r2SCAN+D3(BJ) gives trigonal Ti3S5Se (space group P3m1, trigonal) a density ρ of 3.619 g/cm^3, an average distance from each atom to its closest neighbor of 2.447 Å, a unit-cell edge length a of 3.355 Å, a c of 18.02 Å and an average distance from the Ti site to its 6 nearest neighbors of 2.457 Å. r²SCAN predicts that monoclinic Sc3CoRh2Pt6 (space group C2/m, monoclinic) (-2.4% biaxial strain in the (001) plane) has a unit-cell edge length a of 9.432 Å, a lattice constant b of 5.443 Å, a c of 6.932 Å, a density ρ of 14.65 g/cm^3, an average distance from each atom to its closest neighbor of 2.717 Å and a minimum first-shell distance around Rh of 2.714 Å. MS0 gives tetragonal Ir2AgZn5 (space group I4/mmm, tetragonal) a D(E) averaged from about 0.2 eV below to about 0.2 eV above EF of 0.373 states/eV per atom. PET-MAD-S 1.6 (machine-learned potential) gives monoclinic WPO5 (space group C2/c, monoclinic) (remark: doubtful: it relaxed to a cell whose proportions differ from the given one's by over 8%; without LO-TO splitting) a highest phonon wavenumber at q = 0 (without LO–TO splitting) of 1009 cm^-1. r²SCAN gives rhombohedral PbCdSTe (space group R3m, rhombohedral) (-1.5% biaxial strain in the (0001) plane) a V/N of 26.8 Å^3/atom. evGW@r2SCAN predicts that orthorhombic SO2 (space group Aea2, orthorhombic) (at 0.5 GPa) has a calculated direct band gap of 8.610 eV. r²SCAN gives hexagonal CdNi5 (space group P-62m, hexagonal) (remark: doubtful: it includes the strain energy of another functional's geometry) an E_f of 0.14 eV per atom. r²SCAN predicts that orthorhombic Ni3Cu3Ga2 (space group Pmmm, orthorhombic) (+3% biaxial strain in the (010) plane) has a V/N of 11.8 Å^3/atom. MS-B86bl predicts that cubic CsNbCl6 (space group F-43m, cubic) has a calculated band-gap energy of 2.72 eV. HSE predicts that Nb2VPt (space group P42/mmc) (spins ferromagnetic) has a calculated band-gap energy of 0.00 eV. r2SCAN+D3(BJ) predicts that monoclinic Ge6H22N2O6P2 (space group P2_1/c, monoclinic) has a calculated direct band gap of 4.169 eV. r²SCAN gives tetragonal WTl2OF5 (space group I4mm, tetragonal) a unit-cell edge length a of 6.042 Å, a c of 8.982 Å, a density ρ of 7.127 g/cm^3 and an average distance from each atom to its closest neighbor of 2.137 Å.